[GGA-PBEsol] VMnFeAl in F-43m, (110) face, thickness t = 6.0 Å (remark: doubtful): net magnetic moment μ = 0.5 μB/atom